First-principles data

We ran EAM (force field) on AgAu4 (C2/m, #12) (remark: doubtful) and found that its C44 is 46.96 GPa, its Voigt-Reuss-Hill Poisson ratio ν_VRH is 0.408, its vL (polycrystal) is 3.348 km/s, its polycrystalline transverse sound velocity is 1.318 km/s and its elastic-constant Debye temperature TD is 173.5 K.